{"compound": "amorphous InGaZnO4 (cooled at 3 K/ps)", "system": "Ga atom (bonded to 4 O; to 5 O without the defect; 2.31 Å from the defect) at interstitial H (charge -1; as a hydroxyl; nearest metals Ga at 2.3 Å, Zn at 2.5 Å, Zn at 2.6 Å, In at 3.0 Å and Zn at 3.1 Å)", "method": "LAK on r²SCAN geometries", "remark": "such values missed their lab check; a learned potential made the glass; it may ionize in a larger cell; metals trap two of the electrons, and in HSE06 such forms are almost never as stable as charge +1", "quadrupole coupling C_Q of ⁷¹Ga [MHz]": 4.2}